{"formula": "BaCuPd2O4", "sg": "Ama2", "xc": "DFT-r2SCAN", "atomic volume [Å³/atom]": 13}